Simulation summary

r2SCAN gives NbNi in R-3m a calculated band gap E<sub>g</sub> of 0.00 eV.
HSEsol predicts that Cd<sub>7</sub>Mg<sub>13</sub>Se<sub>35</sub>SnZn<sub>14</sub> in P1 has a net magnetic moment μ of 0.00 μB/atom.
r2SCAN predicts that the (230) surface of NiPt2Si3 in Pnma (no spin) has a WF of 5.17 eV.
r2SCAN gives Bi<sub>4</sub>CoMn<sub>4</sub>Na in C2/m a shear elastic modulus of 18 GPa and an elastic modulus (E) of 47 GPa.
r2SCAN predicts that CsNbO<sub>6</sub>Te in P4<sub>1</sub>22 has a bulk modulus B of 127 GPa.
r2SCAN gives Ca<sub>4</sub>Ge<sub>6</sub>Y<sub>6</sub>Zn in P-31m a mean atomic volume of 25.1 Å^3/atom.
r2SCAN+rVV10 gives La<sub>3</sub>SbTe<sub>2</sub> in P-3m1 a mean atomic volume of 34.1 Å^3/atom.
r2SCAN+U gives Cu<sub>2</sub>O<sub>4</sub>Ra in P4/mnc a shear elastic modulus of 24 GPa and an elastic modulus (E) of 62 GPa.